Computed values

r2SCAN+rVV10 run on bare Ge(100) in the p(2×2) buckled-dimer reconstruction, surface Ge atom (bonded to 3 Ge, and to Cl of the adsorbate; 0.5 Å below the adsorbate-free surface's top heavy atom) beside reacted SiH2Cl2 (split into ClH2Si (on Ge) and Cl (on Ge)), θ = 0.78 nm⁻² (remark: other products may be lower) finished: shortest Ge–Ge bond length = 2.46 Å, longest Ge-Ge bond distance = 2.50 Å, Ge(surface)-Cl(adsorbate) bond distance = 2.20 Å